First-principles data

| Formula | System | Functional | Density of states N(E) averaged over approximately EF ± 0.2 eV [states/eV per atom] | Interlayer binding energy of the bilayer [J/m^2] |
|---|---|---|---|---|
| tantalum disulphide | free-standing 2D crystal, bilayer, 180° twist, S above a hollow site | rev-vdW-DF2 | 0.753 | 0.421 |